crystal	case	theory	remark	result
amorphous HfO$_{2}$ with 6.7 OH per 100 Å² of surface	reaction [C6H4FN]H* + Hf(NMe2)4 → [C6H4FN]Hf(NMe2)3* + HNMe2 (Hf(NMe2)4 = tetrakis(dimethylamido)hafnium) at a full inhibitor layer of FC6H4NH2 (bound by FC6H4NH2 + OH* → C6H5NF* + H2O; 3.3 per nm²), less one molecule per cell,, surface cell area 1.19 nm²	optB88-vdW//r2SCAN+rVV10	not checked against measurements; one patch of a glass that a learned potential made; other bonds change too	reaction energy with the products still adsorbed, referenced to the separated reactants -1.54 eV; E(separated products) − E(separated reactants) -1.09 eV
clean TiN(100)	reaction Ru(tmm)(CO)3 → Ru(tmm)(CO)2* + CO* (Ru(tmm)(CO)3 = tricarbonyl(trimethylenemethane)ruthenium) at a full inhibitor layer of 1,2-ethanedithiol (bound by ethanedithiol → C2H5S2* + ½ H2; 3.4 per nm²), surface cell area 1.78 nm²	optB88-vdW//r2SCAN+rVV10	not checked against measurements; the reference layer relaxed to a lower form	reaction energy with the products still adsorbed, referenced to the separated reactants 0.15 eV